DFT results

aqueous [InCl2(OH)(H2O)3], octahedral, singlet by ωB97M-V/SMD//B3LYP-D4 with no outer waters → intrinsic atomic orbital partial charge on indium 1.35 e, average IAO charge per Cl ligand -0.57 e, net charge of the coordinated OH group in the intrinsic atomic orbital basis -0.64 e, mean IAO charge of the aqua ligands 0.14 e, most positive IAO partial charge among the hydrogen atoms 0.434 e